{"compound": "tetragonal CaPdPt2B", "space_group": "#123", "method": "r2SCAN", "cell volume per atom [Å^3/atom]": 15.7}
{"compound": "Sc4GaN2S", "space_group": "P-6m2", "method": "r2SCAN", "worst-axis resistivity scaling figure of merit ρ0 × λ [×10⁻¹⁶ Ω m²]": 174}